Calculated properties

Task: estimate the rev-vdW-DF2//r2SCAN+rVV10 result for the reaction O-SiMe3* + Zr(NMe2)4 → O-Zr(NMe2)3* + SiMe3(NMe2) (inhibitor's displacement; following O-H* + SiMe3(NMe2) → O-SiMe3* + HNMe2; the grafted Si is bonded to one O of the surface) on hydroxylated (101) surface of α-cristobalite SiO2, 4.9 OH nm⁻², all single silanols (cell cross-section 1.63 nm² parallel to the surface) (remark: not checked against measurements; a barrierless path may exist; the saddle may be that of another motion).
Answer: forward reaction barrier from the adsorbed state 1.95 eV and apparent barrier referenced to separated reactants 1.06 eV